Simulation summary

When TlCm₃O₆ [No. 36] is calculated with r2SCAN meta-GGA, the net magnetisation is 0.00 μB per formula unit. When YBaBr₄ [No. 15] is calculated with r²SCAN+rVV10, the dip position in the reflection spectrum is 560 nm and the R at the reflectance dip is 8 %.